Simulation summary

We ran HSE06@PBE on a neutral N vacancy (next to 1 Ge and 2 Si) in Ge3Si3N8 (space group R3) (28-atom cell) and found that its theoretical largest E_g near the Fermi energy is 1.526 eV, its theoretical energy separation between the highest filled and lowest empty states is 1.040 eV, its total spin magnetic moment of the cell is 1 Bohr magnetons and its largest atomic spin magnetic moment is 0.195 Bohr magnetons.
When the point defect Cu_Zn (site 5 of 5) in Mg2Zn5O7 (space group R3m, No. 160) (1 in 15) is calculated with AM05 (remark: doubtful: it includes the strain energy of another functional's geometry), the substitution energy is 2.63 eV.
When the neutral point defect P_S in boron thiophosphate (space group I222, No. 23) (under +2.4% of biaxial strain in the (001) plane, 36-atom cell, from the pure elements) is calculated with LDA (remark: doubtful: it includes the strain energy of another functional's geometry), the formation energy E_f is 1.93 eV.
When the (11-20) facet of Li2SbNbO6 (space group R-3, No. 148) (5.1 Å film) is calculated with PBEsol, the ionization potential is 6.65 eV.
When ordered Mg0.25Cd0.5Zn0.25Te0.5S0.5 (space group P1, No. 1) is calculated with PBEsol, the average electron effective mass is 0.12 m0.
When a neutral Li interstitial in zinc-blende ZnSe (space group F-43m) (32-atom cell, Se-rich) is calculated with LDA (remark: doubtful: it includes the strain energy of another functional's geometry), the formation energy E_f is 0.25 eV.
We ran PBE on Sb substituting for Ge in CeCu2Ge2 (space group I4/mmm) (1 in 10) and found that its substitution energy is 0.38 eV.
When a neutral Si-on-Ge antisite in GeSi3 (space group Pmm2) (under +1% of biaxial strain in the (100) plane ({110} on the underlying cubic axes), 32-atom cell) is calculated with PBEsol, the mean outward NN displacement Δr around the defect is -0.039 Å and the largest host-atom relaxation distance is 0.039 Å.
We ran rev-vdW-DF2 on a (11-20)-oriented slab of HfWC (about 8 Å thick) and found that its vacuum work function is 3.74 eV.
We ran PBEsol on costibite cobalt antimony sulfide (space group Pmn2_1, No. 31) (remark: doubtful) and found that its average DOS within approximately ±0.2 eV of the Fermi level is 0.172 states/eV per atom.
We ran PW91 on the (110) facet of L10 AuAg (space group P4/mmm, No. 123) (6.2 Å film) and found that its vacuum work function is 4.43 eV.
When K2AlF5 (space group P4/mmm) is calculated with RPBE, the formation energy from the elements is -3.26 eV/atom.